DFT results

formula	space group	functional	theoretical band gap [eV]
GaGeO3	P-31m, trigonal	HSE06	3.91
Cu2CdSiSe4	I-42m	DD-RSH-CAM with spin-orbit coupling	1.94
RaMg2Sb2O8	R-3, rhombohedral	DD-r2SCANH with spin-orbit coupling	5.52
CuCdMn2O6	C2/m	r2SCAN+U	2.01